Computed values

reaction Ru(EtCp)(dmpd)* → Ru(CH3C(CH)CHC(CH2)CH3)(EtCp)* + H* on Ru(0001) precovered with 0.6 dmpd per nm², 1.59 nm² cell, dmpd: 2,4-dimethylpentadienyl | rev-vdW-DF2 | C-H distance in the transition state (breaking bond) 1.47 Å | magnitude of the transition state's imaginary frequency (rigid slab) 495 cm-1 | net Bader charge on the adsorbate in the transition state -0.35 e | zero-point correction to the forward barrier -0.22 eV
a-InGaZnO₄ (cooling rate 3 K/ps), O atom (bonded to 1 In, 1 Ga and 1 Zn; 3.39 Å from the defect) at interstitial H (charge +1; as a hydroxyl; nearest metals Ga at 2.3 Å, In at 2.5 Å, In at 2.8 Å, In at 3.1 Å and Zn at 3.2 Å) | LAK on r2SCAN geometries (remark: such values missed their lab check; a learned potential made the glass) | quadrupole coupling C_Q of ¹⁷O -4.43 MHz